First-principles data

Q: What does MACE-MPA-0 (machine-learned potential) give for ordered In₀.₇₅Ga₀.₂₅N [#121]?
A: The VRH shear modulus G is 56.22 GPa, the Hill-averaged Young's modulus is 147.1 GPa, the stiffness matrix element C11 is 171.9 GPa, the stiffness matrix element C12 is 105.5 GPa, the stiffness matrix element C13 is 105.7 GPa and the stiffness matrix element C33 is 171.8 GPa.

Task: estimate the optB88-vdW result for NbRu3Ge2 [P4/mmm].
Answer: density of states N(E) averaged over approximately E_F ± 0.2 eV 0.572 states/eV per atom

Q: What does r2SCAN give for Ga4NAs2Sb [Fmm2]?
A: The effective mass of electrons is 0.05 mₑ.

Task: estimate the PBEsol result for a film, in (101) orientation, of LaSc₅Zn₄ intermetallic (around 10 Å in thickness, indices relative to the ordered structure's axes, outermost Sc exchanged for Hf).
Answer: density of states N(E) averaged over approximately E_F ± 0.2 eV 1.283 states/eV per atom

Task: estimate the r2SCAN result for the (110) face of Heusler ScPd₂Al (film thickness 4.5 Å).
Answer: WF 3.7 eV

Task: estimate the HSE06 result for Ge at the Ga position in BaSr₂GaO₄F [#140] (1-in-4 replacement).
Answer: calculated largest energy gap near the Fermi level 3.957 eV, calculated energy of the lowest unoccupied state relative to the highest occupied state 0.981 eV, net spin magnetization integrated over the cell 0.999 Bohr magnetons and maximum local spin moment 0.198 Bohr magnetons

Q: What does PBEsol give for AuAg intermetallic [#51]?
A: The calculated bandgap energy is 0.0 eV.

Task: estimate the HSE06 result for Sr substituting for La (site 1 of 3) in La5Y3S8 [R-3m] (1 in 10).
Answer: substitution energy 0.4 eV

Q: What does PBEsol give for a film, in (010) orientation, of Ca₃Pd intermetallic (thickness ~10 Å, Sr replacing the outermost Ca atoms)?
A: The average nearest-neighbor distance is 2.938 Å, the thickness between the outermost atoms is 8.565 Å and the distance from a substituent to the closest unsubstituted atom of the slab is 3.047 Å.

Q: What does r2SCAN give for the (101̄0) face of Pd₅Ni intermetallic [#155] (film thickness 5.4 Å)?
A: The surface energy γ is 1.7 J m-2.

Task: estimate the SevenNet-0 (machine-learned potential) result for a neutral Zn-on-Hg antisite (site 2 of 2) in ordered Hg₀.₄Zn₀.₆Se [#8] (30-atom cell, μ_i = μ_i(pure element)).
Answer: formation energy E_f -1.1 eV

Q: What does MS-PBEl give for a sheet of SnAsSe3 [P63mc] (3 layers)?
A: The WF is 5.0 eV.

Q: What does N12 give for a neutral missing F atom in cesium potassium molybdenum fluoride (Cs₂KMoF₆) [#225] (simulation box of 30 atoms) (remark: doubtful: the moment doesn't fit the electron count, so bands are partly filled on this k-mesh)?
A: The net spin magnetization integrated over the cell is 9.766 Bohr magnetons and the maximum local spin moment is 2.845 Bohr magnetons.

Task: estimate the HSE06 result for the (001) face of TlPO₃ [#14] (film thickness 18.1 Å).
Answer: calculated min. direct gap 5.293 eV

Task: estimate the BEEF-vdW result for barium platinum silicide (Ba₂PtSi) [#160] (remark: doubtful: it includes the strain energy of another functional's geometry).
Answer: formation enthalpy -0.7 eV/atom

Task: estimate the r2SCAN result for Y₂Pd₂Al intermetallic [#127].
Answer: cell parameter a 7.482 Å, c-axis lattice parameter 3.773 Å, theoretical density 6.567 g/cm3, average nearest-neighbor distance 2.808 Å and minimum nearest-neighbour distance 2.778 Å

Q: What does r²SCAN+rVV10 give for Ni2CuAl2 [P3m1]?
A: The average volume per atom is 13 Å³/atom.

Q: What does r2SCAN give for ScBi₂Se₃SCl [#8]?
A: The calculated bandgap energy is 1.6 eV.

Task: estimate the r2SCAN result for niobium vanadium silicide (NbVSi) [#62].
Answer: formation enthalpy -0.7 eV/atom

Q: What does r2SCAN give for In at the Si position in KLaSiSe₄ [#4] (1-in-4 replacement)?
A: The cell parameter a is 7.016 Å, the cell parameter along the b axis is 6.861 Å, the c-axis lattice parameter is 9.161 Å, the average of the 4 shortest interatomic distances from the doping site is 2.558 Å and the relative change in volume per atom is 0.688 %.

Task: estimate the SCAN+rVV10 result for a (100) film of ScAlGe (about 8 Å thick (on the ordered crystal's own axes)).
Answer: density of states N(E) averaged over approximately E_F ± 0.2 eV 0.457 states/eV per atom

Q: What does HSE06 give for the (010) face of V₃Mo₂Ru intermetallic [#65] (film thickness 12.8 Å) (remark: doubtful: it includes the strain energy of another functional's geometry)?
A: The surface energy γ is 3.1 J m-2.

Q: What does rev-vdW-DF2 give for Au3InGaSb [P21/m]?
A: The calculated bandgap energy is 0.0 eV.

Q: What does PBEsol give for barium cobalt oxide (BaCoO₃) [#63] (remark: doubtful)?
A: The formation enthalpy is -1.7 eV/atom.

Q: What does r2SCAN give for Zr₂In intermetallic [#12]?
A: The formation enthalpy is -0.3 eV/atom.

Q: What does HISS give for the (100) face of ordered Ca₃Ga₀.₅Al₀.₅ [#139] (film thickness 7.9 Å) (remark: doubtful)?
A: The density of states N(E) averaged over approximately E_F ± 0.2 eV is 0.706 states/eV per atom.

Q: What does PBEsol give for Zr at the Ti position (site 2 of 3) in ScTi₅Co₆ intermetallic [#12] (1-in-10 replacement) (remark: doubtful: two programs disagree under PBEsol)?
A: The net spin magnetization integrated over the cell is 6.871 Bohr magnetons.

Q: What does r²SCAN+SOC give for the (110) face of platinum germanide (PtGe₂) [#225] (film thickness 10.6 Å)?
A: The calculated bandgap energy is 0.0 eV.
In experiments on bulk PtGe2 (Pnnm), the band gap is 0 eV (metallic, no gap).

Task: estimate the r²SCAN+SOC result for LaIr₂B₂C [#139].
Answer: calculated bandgap energy 0.0 eV

Task: estimate the rev-vdW-DF2 result for an atomically thin sheet of TaMoS₂Se₂ [#10] (2-layer).
Answer: density of states N(E) averaged over approximately E_F ± 0.2 eV 0.590 states/eV per atom

Task: estimate the TM result for PuZn₂ intermetallic [#227] (remark: doubtful: it includes the strain energy of another functional's geometry).
Answer: formation enthalpy -0.3 eV/atom

Q: What does MS-PBEl give for barium iron tin oxide (Ba₃FeSn₂O₉) [#164] (remark: doubtful: it includes the strain energy of another functional's geometry)?
A: The formation enthalpy is -2.1 eV/atom.